Computed values

[revPBE] Zn2Pd2Y3Li (space group R-3m, #166): energy of formation = -0.36 eV per atom
[r2SCAN+rVV10] ReSSe (space group P-3m1, #164) (remark: doubtful: it includes the strain energy of another functional's geometry): energy of formation = -0.25 eV per atom
[GGA-PBE] InAlO3 (space group R-3c, #167): mean electron mass = 0.27 electron masses
[r²SCAN] RbScOSe (space group Pmm2) (remark: doubtful): hole mass (harmonic mean over directions) = 0.562 m_e
[PBE+SOC] Sc2Se2Te, nanosheet, under an in-plane biaxial strain of +3.6%: lowest optical phonon at the zone centre (negative if imaginary) = 53.34 cm⁻¹
[r²SCAN] SnAg2Au2Sb (space group Pmm2, #25): volume = 22.8 Å³ per atom
[PBE+D3(BJ)] ordered AlSe0.5S0.5 (space group R3m, #160), with the lattice vectors of Ga2SeS: hole mass (harmonic mean over directions) = 0.454 m_e
[GW (G0W0@PBE)] Sc2O2Se (space group I4/mmm, #139): calculated smallest direct gap = 3.567 eV
[GFN1-xTB (tight binding)] gamma-CuBr, biaxially strained by +3% in the (001) plane: lowest optical phonon at the zone centre (negative if imaginary) = 156.8 cm⁻¹
[GGA-PBE] Sn2CuPt (space group P-3m1, #164), biaxially strained by -1.6% in the (0001) plane: density of states within about 0.2 eV of the Fermi level = 0.333 states/eV per atom, mean Fermi velocity = 9.701 10⁵ m/s
[SevenNet-0 (machine-learned potential)] Bi2AgS3Br (space group P21/m, #11), uniaxially strained by +2.4% along [100], zero transverse strain: energy relative to the unstrained cell = 1.844 meV/atom, uniaxial stress, positive in tension = 0.949 GPa
[DFT-LDA] SrEuO2 (space group P4/mmm, #123): calculated band gap = 0.00 eV